DFT results

BiMg3Pd4 (space group R-3m) (wavelength: 633, thickness: 10) was studied in DFT (PBEsol), where its CIELAB a* − b* equals 0.0. BW3 (space group Cmcm) was studied in DFT (r2SCAN), where its CIELAB a* − b* equals -1.9. Ni2Sn2Sr (space group P4/nmm) was studied in r²SCAN+rVV10, where its CIELAB a* − b* equals -2.9. Ba2Si3Zn (space group Fmmm) was studied in DFT (r2SCAN), where its CIELAB a* − b* equals -2.3. Within DFT (r2SCAN), Ti2V3C4 (space group C2/m) is found to have a CIELAB a* − b* of -1.2. Within DFT (r2SCAN), HfScSi2 (space group Amm2) is found to have a CIELAB a* − b* of 5.0. Within DFT (r2SCAN), BiNi2O4 (space group Fd-3m) is found to have a CIELAB a* − b* of 7.4. Y3MnCo8 (space group R-3m) was studied in DFT (r2SCAN), where its CIELAB a* − b* equals -0.4. HfNY (space group P-6m2) was studied in DFT (r2SCAN), where its CIELAB a* − b* equals -9.6. Nb5Sb4 (space group I4/m) was studied in DFT (r2SCAN), where its CIELAB a* − b* equals -1.7. Zr5Bi (space group Cmmm) was studied in DFT (r2SCAN), where its CIELAB a* − b* equals 0.2. Within DFT (r2SCAN), ordered Hf0.5Zr2.5N2 (space group C2/m) is found to have a CIELAB a* − b* of -9.0.